Within r2SCAN, ZrTi2Pd3GeSi2 (Cm, #8) is found to have an average distance d_avg from Ti to the 4 nearest atoms of 2.548 Å and an average distance d_avg from Zr to the 4 nearest atoms of 2.637 Å.